Compound, Symmetry, System, Functional, Remark, Result
trigonal ScZnIn, P31m, "substitutional Mg on the Zn site (Mg(Zn)) (next to 3 In and 6 Sc), 1 in 9", GGA-PBEsol, -, substitution energy E_sub 0.57 eV
Ca2MgZn4Ge3, P-4m2, "neutral Mg-on-Ca antisite, 30-atom cell, from the pure elements", r²SCAN, -, formation enthalpy 1.98 eV
Mn7P4, P-6m2, "neutral C interstitial, 33-atom cell, P-rich", r²SCAN, doubtful, formation enthalpy 2.03 eV
rhombohedral LaNiCuGa, R3m, "substitutional Pt on the Ni site (Pt(Ni)), 1 in 8", r²SCAN, -, substitution energy E_sub -1.17 eV
Ta3GeSi5, C2, -, SevenNet-l3i5 (machine-learned potential), -, lowest zone-center optical phonon frequency (negative if imaginary) 102.7 cm-1
trigonal Sc3Zn2Ga, P-3m1, "(11-20) face, 9.3 Å film", GGA-PBEsol, -, workfunction 3.90 eV
monoclinic Pb3SSeTe, P2_1/m, -, GGA-PBEsol, -, directionally averaged hole effective mass (harmonic mean) 0.432 m₀; arithmetic mean of the Voigt and Reuss shear moduli 14.88 GPa; isotropic Young's modulus in the Voigt–Reuss–Hill (VRH) scheme 32.49 GPa; Poisson's ratio from the Hill-averaged bulk and shear moduli 0.091; vL (polycrystal) 2.113 km s⁻¹
tetragonal CdPbAs2, I-42d, "neutral vacancy on the Cd sublattice (V(Cd)), 32-atom cell, from the pure elements", MACE-MPA-0 (machine-learned potential), -, formation enthalpy 1.68 eV
tetragonal Ir3Co4Pt, P4mm, "(110) face, 3.7 Å film", HSE06, doubtful, mean density of states in a window of roughly ±0.2 eV centred on EF 0.414 states/eV per atom
Na2Li3SbO5, Cm, -, MACE-MPA-0 (machine-learned potential), -, arithmetic mean of the Voigt and Reuss shear moduli 42.08 GPa; isotropic Young's modulus in the Voigt–Reuss–Hill (VRH) scheme 104.0 GPa; largest normal-mode wavenumber at the simulation cell's Brillouin-zone center 599.8 cm-1; enthalpy of mixing ΔH_mix from the C2/m end members Li5SbO5 and Na5SbO5 52.76 meV/atom; Poisson's ratio from the Hill-averaged bulk and shear moduli 0.236; vL (polycrystal) 5.924 km s⁻¹
TiMn2S6, C2/m, "sheet, 1 layer", rVV10, -, formation energy -0.85 eV per atom
Li4AgCu, Amm2, -, PET-MAD-S 1.6 (machine-learned potential), -, formation energy -0.04 eV per atom